First-principles data

| compound | symmetry | theory | stiffness coefficient c11 [GPa] | stiffness coefficient c12 [GPa] | stiffness coefficient c13 [GPa] | stiffness coefficient c33 [GPa] | stiffness coefficient c44 [GPa] | stiffness coefficient c14 [GPa] |
|---|---|---|---|---|---|---|---|---|
| As2CoNi | P-3m1 | r²SCAN | 229 | 124 | 104 | 250 | 77.2 | 0.5 |